Simulation summary

DFT-r2SCAN gives Si (110) with a ZrSi overlayer, with In segregated at the interface an energy per unit interface area of 1.46 J m-2.